## LuLa₃O (No. 221)
HSE06 results
formation energy per atom: -1.16 eV atom⁻¹